compound  system  functional  remark  smallest bond length between H of the adsorbate and Rh of the surface [angstrom]
atomic H adsorbed on Si-terminated MnP-type RhSi(011) (axes b < a < c) precovered with 8.8 CH3 per nm²  1.58 nm² cell  rev-vdW-DF2  the layer has a lower arrangement that the search missed; the search may have missed a lower arrangement of the layer  1.61